First-principles data

orthorhombic CdZn3SeTe3 (Amm2), -0.5% biaxial strain in the (010) plane / HSE06 hybrid DFT / calculated smallest direct gap 1.839 eV
rhombohedral Zn3Al (R-3m) / DFT (PBEsol) / Drude plasma energy (mean over directions) 10.06 eV / Drude plasma energy (in the basal plane) 10.22 eV / Drude plasma energy (along c) 9.737 eV / resistivity times mean free path, ρλ (mean over directions) 7.019 10⁻¹⁶ Ω m² / resistivity times mean free path, ρλ (in the basal plane) 6.775 10⁻¹⁶ Ω m² / resistivity times mean free path, ρλ (along c) 7.562 10⁻¹⁶ Ω m²
FrBe2BO3F2 (R32) / HSE06 hybrid DFT / calculated smallest direct gap 7.163 eV
Pb2MgS3 (P-3m1) / SCAN / calculated band gap 0.7 eV
BaMg2SbBi (P3m1) / DFT (PBEsol) / elastic Debye temperature 221.0 K
orthorhombic GaAlAsSb (Pmc21), +1% biaxial strain in the (100) plane, other dimensions held / SCAN0 / calculated band gap 1.6 eV
C5H3ClN2O2 (P1), at 6 GPa / DSH / calculated band gap 4.4 eV
triclinic HfZrSSe2Te (P1) / r2SCAN+D3(BJ) / volume 27 Å³/atom
Sr4SbPBr2 (I-4m2) / HSE06 hybrid DFT / highest zone-centre vibration of the computed cell 254.3 cm⁻¹ / energy of mixing from Sr2SbBr and Sr2PBr in the I41/amd structure 12.08 meV/atom
orthorhombic Y2Zn2NiPtGe4 (C222) / r2SCAN+rVV10 / formation energy -0.7 eV/atom
trigonal Ba3PbSn2O9 (P-3m1) / HSE03 / lowest optical phonon at the zone centre (negative if imaginary) 72.37 cm⁻¹
orthorhombic CdZn2S2Se (C222), +1% biaxial strain in the (001) plane / HISS / volume 20 Å³/atom